r²SCAN+rVV10 run on monoclinic Ag2Sn2Te3 (P21/c, monoclinic) finished: width of the spectral range with hyperbolic behavior = 0.00 eV, chroma C* = 2, CIELAB L* = 76, a* = 2, b* value = -1, total solar absorptance of a smooth, flat surface = 49 %
r²SCAN run on hexagonal Be2C3W2 (P63/mmc, hexagonal) finished: width of the spectral range with hyperbolic behavior = 0.00 eV, chroma C* = 1, CIELAB L* = 70, a* = 1, b* value = -1, total solar absorptance of a smooth, flat surface = 60 %
r²SCAN run on trigonal Ba2Pd (P-3m1, trigonal) finished: width of the spectral range with hyperbolic behavior = 0.00 eV, chroma C* = 15, CIELAB L* = 72, a* = -2, b* value = 15, minimum plasma frequency over polarization directions = 2.29 eV
r²SCAN run on Zr4C3Br2 (P-3m1) finished: width of the spectral range with hyperbolic behavior = 0.07 eV, chroma C* = 7, CIELAB L* = 58, a* = 7, b* value = 0.0, minimum plasma frequency over polarization directions = 0.51 eV
r²SCAN run on La2OTe4 (Amm2) finished: width of the spectral range with hyperbolic behavior = 1.97 eV, chroma C* = 27, CIELAB L* = 74, a* = 12, b* value = 24, minimum plasma frequency over polarization directions = 0.01 eV
r²SCAN+rVV10 run on Li5Sn2Bi (P4/mmm) finished: width of the spectral range with hyperbolic behavior = 0.00 eV, chroma C* = 8, CIELAB L* = 78, a* = 0.00, b* value = 8, minimum plasma frequency over polarization directions = 5.24 eV
r²SCAN run on tetragonal AuGaMg (P4/nmm, tetragonal) finished: width of the spectral range with hyperbolic behavior = 0.00 eV, chroma C* = 9, CIELAB L* = 81, a* = 7, b* value = -5, minimum plasma frequency over polarization directions = 6.06 eV
r²SCAN run on hexagonal MgPtSn (P-62m, hexagonal) finished: width of the spectral range with hyperbolic behavior = 0.00 eV, chroma C* = 10, CIELAB L* = 81, a* = 5, b* value = 8, minimum plasma frequency over polarization directions = 4.78 eV
r²SCAN run on Sn2Se3 (R-3m) finished: width of the spectral range with hyperbolic behavior = 0.00 eV, chroma C* = 7, CIELAB L* = 71, a* = -7, b* value = 1, minimum plasma frequency over polarization directions = 3.15 eV
r²SCAN run on CoTi3I2 (P63mc) finished: width of the spectral range with hyperbolic behavior = 0.00 eV, chroma C* = 5, CIELAB L* = 70, a* = -1, b* value = -4, total solar absorptance of a smooth, flat surface = 57 %
r²SCAN run on orthorhombic C4SiTi6 (Cmcm, orthorhombic) finished: width of the spectral range with hyperbolic behavior = 0.00 eV, chroma C* = 2, CIELAB L* = 76, a* = 2, b* value = -1, minimum plasma frequency over polarization directions = 2.18 eV
r²SCAN run on hexagonal Al3La4 (P6/mmm, hexagonal) finished: width of the spectral range with hyperbolic behavior = 0.00 eV, chroma C* = 1, CIELAB L* = 87, a* = -1, b* value = 1, minimum plasma frequency over polarization directions = 3.08 eV
r²SCAN run on hexagonal Au3Cs (P-62m, hexagonal) finished: width of the spectral range with hyperbolic behavior = 1.89 eV, chroma C* = 2, CIELAB L* = 75, a* = -1, b* value = 2, minimum plasma frequency over polarization directions = 2.18 eV
r²SCAN run on K2Au2Zn (I4/mmm) finished: width of the spectral range with hyperbolic behavior = 1.57 eV, chroma C* = 3, CIELAB L* = 65, a* = 0.00, b* value = -3, minimum plasma frequency over polarization directions = 3.26 eV
r²SCAN+rVV10 run on tetragonal AgCuGeHgSe4 (I-4, tetragonal) finished: width of the spectral range with hyperbolic behavior = 0.00 eV, chroma C* = 5, CIELAB L* = 59, a* = 4, b* value = -1, total solar absorptance of a smooth, flat surface = 69 %
r²SCAN run on rhombohedral Ca2La2Li12Te3 (R-3m, rhombohedral) finished: width of the spectral range with hyperbolic behavior = 0.00 eV, chroma C* = 40, CIELAB L* = 67, a* = 7, b* value = 40, minimum plasma frequency over polarization directions = 0.84 eV
r²SCAN run on cubic ReV (Pm-3m, cubic) finished: width of the spectral range with hyperbolic behavior = 0.00 eV, chroma C* = 1, CIELAB L* = 79, a* = -1, b* value = 0.0, minimum plasma frequency over polarization directions = 5.47 eV
r²SCAN run on hexagonal CHf4N3 (P63mc, hexagonal) finished: width of the spectral range with hyperbolic behavior = 0.00 eV, chroma C* = 20, CIELAB L* = 78, a* = 10, b* value = 18, minimum plasma frequency over polarization directions = 3.62 eV
r²SCAN run on rhombohedral MoTi2Zr2 (R-3m, rhombohedral) finished: width of the spectral range with hyperbolic behavior = 0.00 eV, chroma C* = 3, CIELAB L* = 82, a* = 2, b* value = 3, minimum plasma frequency over polarization directions = 3.26 eV
r²SCAN run on hexagonal In2MoS2 (P-6m2, hexagonal) finished: width of the spectral range with hyperbolic behavior = 0.00 eV, chroma C* = 12, CIELAB L* = 78, a* = 6, b* value = 10, minimum plasma frequency over polarization directions = 3.20 eV
r²SCAN+rVV10 run on rhombohedral BiPdTe3Y4 (R3m, rhombohedral) finished: width of the spectral range with hyperbolic behavior = 0.00 eV, chroma C* = 7, CIELAB L* = 58, a* = -3, b* value = -6, minimum plasma frequency over polarization directions = 4.17 eV
r²SCAN run on tetragonal MoRe2Ti (I4/mmm, tetragonal) finished: width of the spectral range with hyperbolic behavior = 0.00 eV, chroma C* = 2, CIELAB L* = 80, a* = 1, b* value = 2, minimum plasma frequency over polarization directions = 4.54 eV
r²SCAN run on rhombohedral PtTe (R-3m, rhombohedral) finished: width of the spectral range with hyperbolic behavior = 0.00 eV, chroma C* = 7, CIELAB L* = 83, a* = -2, b* value = 6, minimum plasma frequency over polarization directions = 5.03 eV
r²SCAN run on CaYSi4 (I-4m2) finished: width of the spectral range with hyperbolic behavior = 0.00 eV, chroma C* = 5, CIELAB L* = 78, a* = 1, b* value = 5, minimum plasma frequency over polarization directions = 3.05 eV